4H-SiC, Si–S complex (SiC–SC), 4H structure, charge state +2, defect point group C1 by PBEsol at r2SCAN's lattice => ⟨d(Si–Si)⟩ over 4 Si neighbors of the defect Si 2.152 Å